First-principles data

Crystal & Space group & System & Method & Remark & Result \\
\hline
Sc₂TeSe & R-3m & - & PBEsol & - & D(E) averaged from about 0.2 eV below to about 0.2 eV above EF 0.566 states/eV per atom; average electron speed at the Fermi level 3.373 10⁵ m/s; polycrystalline shear modulus in the Voigt-Reuss-Hill approximation 37.28 GPa; aggregate Young's modulus Y (VRH) 96.67 GPa; C11 124.2 GPa; C12 51.24 GPa \\
Ni4CuAl3 & P4/mmm & (110) surface, 4.1 Å film & LDA & doubtful & D(E) averaged from about 0.2 eV below to about 0.2 eV above EF 0.612 states/eV per atom \\
PtPdNi₂ & R3m & (11-20) surface, thickness t = 6.7 Å & r2SCAN & - & D(E) averaged from about 0.2 eV below to about 0.2 eV above EF 0.874 states/eV per atom; spin polarization ratio near the Fermi energy -57.30 %; maximum local spin moment 1.050 μB \\
CaMgIn & P4/nmm & - & WC & doubtful & D(E) averaged from about 0.2 eV below to about 0.2 eV above EF 0.438 states/eV per atom \\
ScZrRuCo & P4mm & (110) surface, thickness t = 6.7 Å & r2SCAN & - & D(E) averaged from about 0.2 eV below to about 0.2 eV above EF 0.727 states/eV per atom; spin polarization ratio near the Fermi energy -14.82 % \\
Fe2Co2Ni & R3m & (11-20) surface, 3.7 Å film & HSE12s & - & D(E) averaged from about 0.2 eV below to about 0.2 eV above EF 0.148 states/eV per atom; spin polarization ratio near the Fermi energy 96.06 %; maximum local spin moment 3.436 μB \\
Mg₅Zn₄Al₄ & I4/m & (101) surface, thickness t = 7.6 Å & SOGGA & doubtful & D(E) averaged from about 0.2 eV below to about 0.2 eV above EF 0.419 states/eV per atom \\
Zr₃ZnIn₂ & P4/mmm & (110) surface, thickness t = 8.7 Å & HISS & - & D(E) averaged from about 0.2 eV below to about 0.2 eV above EF 0.785 states/eV per atom \\
TlFeS2 & C2/m & (100) surface, 15.1 Å film & mBEEF & not the ground state; doubtful & D(E) averaged from about 0.2 eV below to about 0.2 eV above EF 0.834 states/eV per atom \\
SrPtGa₃ & Cmcm & (100) surface, thickness t = 9.4 Å & PBEsol & doubtful & D(E) averaged from about 0.2 eV below to about 0.2 eV above EF 0.403 states/eV per atom \\
BaNi2Si & R-3m & (10-10) surface, 11.6 Å film & r2SCAN & - & D(E) averaged from about 0.2 eV below to about 0.2 eV above EF 0.664 states/eV per atom \\
Ca₂RhZn₃ & P6₃/mmc & (10-10) surface, thickness t = 9.2 Å & LDA & - & D(E) averaged from about 0.2 eV below to about 0.2 eV above EF 0.533 states/eV per atom \\
Y2CuSe & Cmcm & (100) surface, 11.6 Å film & HSE06 & - & D(E) averaged from about 0.2 eV below to about 0.2 eV above EF 0.551 states/eV per atom \\
Mg₃Ru & I4/mmm & (100) surface, thickness t = 8.2 Å & HSE06 & - & D(E) averaged from about 0.2 eV below to about 0.2 eV above EF 0.427 states/eV per atom \\
Ag₃GaAl₂ & Pmmn & (010) surface, thickness t = 17.5 Å & optB86b-vdW & doubtful & D(E) averaged from about 0.2 eV below to about 0.2 eV above EF 0.258 states/eV per atom \\
YAuBi₂ & - & (101)-oriented slab, t_film ≈ 8 Å, surface ∥ parent {112}_tet, Sn replacing the outermost Bi & PBEsol & - & D(E) averaged from about 0.2 eV below to about 0.2 eV above EF 0.688 states/eV per atom \\
AgAl3 & P4/nmm & (110) surface, 6.1 Å film & PBEsol & - & D(E) averaged from about 0.2 eV below to about 0.2 eV above EF 0.459 states/eV per atom \\
Fe₃Pt₂Ni & P4/mmm & - & LDA & - & D(E) averaged from about 0.2 eV below to about 0.2 eV above EF 0.730 states/eV per atom; spin polarization ratio near the Fermi energy -46.87 %; maximum local spin moment 2.752 μB \\
LaAl2Ge2 & - & (11-20) film, about 8 Å thick & LDA & - & D(E) averaged from about 0.2 eV below to about 0.2 eV above EF 0.543 states/eV per atom \\
TaNbWMo & F-43m & (110) surface, 6.8 Å film & r2SCAN & - & D(E) averaged from about 0.2 eV below to about 0.2 eV above EF 0.970 states/eV per atom \\
Nb₂MnSi₂ & P4/mbm & (100) surface, thickness t = 6.3 Å & PBEsol & not the ground state & D(E) averaged from about 0.2 eV below to about 0.2 eV above EF 0.821 states/eV per atom; spin polarization ratio near the Fermi energy 37.84 %; maximum local spin moment 1.941 μB \\
HfZrTi2As2 & I4mm & (100) surface, 7.5 Å film & r2SCAN+SOC & - & D(E) averaged from about 0.2 eV below to about 0.2 eV above EF 0.970 states/eV per atom \\
SbVS4 & P2/m & sheet, 2 layers & LDA & doubtful & D(E) averaged from about 0.2 eV below to about 0.2 eV above EF 0.337 states/eV per atom \\
LaPdPb & P-62m & (10-10) surface, 6.7 Å film & HSE06 & - & D(E) averaged from about 0.2 eV below to about 0.2 eV above EF 0.653 states/eV per atom \\
Zr₄CoNi & I422 & (100) surface, thickness t = 12.7 Å & PBEsol & - & D(E) averaged from about 0.2 eV below to about 0.2 eV above EF 1.247 states/eV per atom \\
CuPtSb & F-43m & (110) surface, thickness t = 8.6 Å & PBEsol & - & D(E) averaged from about 0.2 eV below to about 0.2 eV above EF 0.508 states/eV per atom \\
TaCu & P4/nmm & (101) surface, thickness t = 10.4 Å & HSE03 & - & D(E) averaged from about 0.2 eV below to about 0.2 eV above EF 0.685 states/eV per atom \\
LaYAgCu & - & (110)-oriented slab, film thickness ~8 Å & LDA & - & D(E) averaged from about 0.2 eV below to about 0.2 eV above EF 1.004 states/eV per atom \\
Ta₂CN & P-6m2 & - & LDA & - & D(E) averaged from about 0.2 eV below to about 0.2 eV above EF 0.506 states/eV per atom; average electron speed at the Fermi level 3.956 10⁵ m/s \\
NbMo₂Se₄Te₂ & Cm & - & N12 & - & D(E) averaged from about 0.2 eV below to about 0.2 eV above EF 0.540 states/eV per atom \\
Zr₂Ni₂In & Cmmm & (110) surface, thickness t = 11.3 Å & r2SCAN+rVV10 & - & D(E) averaged from about 0.2 eV below to about 0.2 eV above EF 0.760 states/eV per atom \\
IrB & Cmcm & (100) surface, thickness t = 4.0 Å & TASK & - & D(E) averaged from about 0.2 eV below to about 0.2 eV above EF 0.484 states/eV per atom \\